First-principles data

At the HSE06 on r²SCAN geometries level, an O atom (bonded to 1 In, 1 Ga and 2 Zn; 3.73 Å from the defect) at an O vacancy holding two H (charge +2; as one H on metal and a hydroxyl; the missing O was bonded to 2 In and 1 Zn; nearest metals In at 2.0 Å, Zn at 2.5 Å, Zn at 2.8 Å, Zn at 3.7 Å and Ga at 4.0 Å) in amorphous InGaZnO4 of low density (4.75 g/cm³) (remark: such values missed their lab check; a learned potential made the glass; includes a lasting rearrangement of the glass) shows a C_Q(¹⁷O) of 3.83 MHz. At the r2SCAN meta-GGA level, trivalent Ge center back-bonded to two Ge atoms and one O atom near the Ge(001)/GeO2 interface (0.9 Å into the Ge from interface 1, total charge 0, reaction: Ge-H + H′2 → Ge-H′ + HH′) (remark: one path at one site in one model; an end point may not be fully relaxed; the path dips below its end; not checked against measurements) shows a ΔE_rxn of -0.19 eV. According to scalar-relativistic r²SCAN, a pair of neutral P and Te atoms in vacuum (lowest electronic state found, positive if the Te end is positive) has a dipole moment function μ(R) at R = 2 Å of 0.88 D and a dipole moment function μ(R) at R = 2.2 Å of 0.61 D. According to r²SCAN ΔSCF on r²SCAN+rVV10 geometries, a Br atom (in Br3Si; bonded to Si; one of 3 alike) of reacted SiBr4 (split into Br3Si (on Si) and Br (on Si)) on bare Si(100), with buckled dimers (p(2×2)) (coverage 0.85 per nm²) (remark: not checked against measurements; other products may be lower) has a Br 3d5/2 CLS vs. Si-bonded Br in gas-phase SiBr4 of -1.66 eV, a Br 3d5/2 binding-energy shift excluding final-state relaxation, relative to Br bound to Si in gaseous SiBr4 of -0.03 eV and a final-state relaxation contribution to the Br 3d5/2 chemical shift from bromine bonded to silicon in the free SiBr4 molecule of -1.63 eV.